Computed values

## BaSrPtO₃(100) slab [C2/m, no. 12], 12.9 Å thin film
DFT (r2SCAN) results
electron affinity: 1.32 eV

## MgYSc₄Se₈ [R3m, no. 160], neutral missing Se atom (next to 4 Sc), 28-atom host supercell, chemical potentials taken from the elemental phases
DFT (r2SCAN) results
ΔEf: 4.84 eV

## InAl₂C [P6₃/mmc, no. 194]
DFT-PBEsol results
atomic volume: 14.7 Å³/atom

## Ac4Cd4As3PO4 [I4mm]
rSCAN results
remark: doubtful: it includes the strain energy of another functional's geometry
formation enthalpy: -2.03 eV atom⁻¹

## SrRu₄Sb₁₂ [Im3̄, no. 204]
SCAN+rVV10 results
density of electronic states g(E) within roughly 0.4 eV on either side of the Fermi level: 0.627 states/eV per atom

## ordered InP₀.₁₂₅As₀.₈₇₅ [Pmm2, no. 25], C incorporated on the As sublattice (site 5 of 5), 1 of 14 replaced
DFT (LDA) results
remark: doubtful: it includes the strain energy of another functional's geometry
substitutional energy: 3.39 eV

## Pt2NiCu5 [Pbam], neutral Ni-on-Cu antisite (site 3 of 3), 32-atom cell, from the pure elements
hybrid DFT (HSE06) results
remark: doubtful: it includes the strain energy of another functional's geometry
ΔEf: 0.46 eV

## Cs₅CuAs₂ [R3̄m, no. 166]
hybrid DFT (HSE06) results
calculated VBM–CBM gap: 1.44 eV

## Pt₂SnBi [Pmmn, no. 59]
DFT (r2SCAN) results
a: 4.215 Å
cell length b: 5.536 Å
cell parameter along the c axis: 7.450 Å
ρ_calc: 13.72 g/cc
average distance from each atom to its closest neighbor: 2.758 Å
min. internuclear distance: 2.719 Å

## bixbyite In2O3 [Ia-3], Ru substituting for In (site 1 of 2), 1 in 16
DFT (r2SCAN) results
a: 10.12 Å
doped-site bond distance d_avg, averaged over the 6 nearest neighbours: 2.074 Å
per-atom volume change ΔV/V0: -0.958 %

## ordered Hf₀.₆Ti₀.₄S₀.₈Se₁.₂, Ga incorporated on the Ti sublattice (next to 1 S and 5 Se) in a sheet, 1 of 4 replaced
DFT (r2SCAN) results
remark: doubtful: the cells may differ in a second way, such as a distortion that only some of them made, so their differences needn't come from the stated change
calculated largest gap near EF: 0.574 eV

## MgMoN2 [P63/mmc], Lu substituting for Mo, 1 in 8
hybrid DFT (HSE06) results
calculated HOMO-LUMO energy gap ΔEHL: 0.000 eV

## Ba7In3O2 [P2/m], La substituting for Ba (site 3 of 4), 1 in 14
r2SCAN+D3(BJ)-ATM results
density of electronic states g(E) within roughly 0.4 eV on either side of the Fermi level: 0.480 states/eV per atom

## BaCu2O2 [I41/amd], Se substituting for O, 1 in 12
DFT (r2SCAN) results
a: 5.760 Å
cell parameter along the c axis: 10.32 Å
doped-site bond distance d_avg, averaged over the 2 nearest neighbours: 2.248 Å
per-atom volume change ΔV/V0: 3.889 %

## Y2AuAg3 [P4mm]
SOGGA results
density of electronic states g(E) within roughly 0.2 eV on either side of the Fermi level: 0.401 states/eV per atom

## CoPt₃Ni₂ [C2/m, no. 12]
DFT-PBEsol results
lowest zone-center optical phonon frequency (negative if imaginary): 57.59 cm^-1